[vdW-DF2] NiSi2 in Fm-3m, #225: enthalpy of formation = -0.03 eV per atom [expt.: formation enthalpy -20.7 kcal/mol (CaF2 type)]
[HSE] CuRh2Pt in Cmmm, #65: min. optical phonon freq. at Γ (imag. as negative) = 99.16 cm⁻¹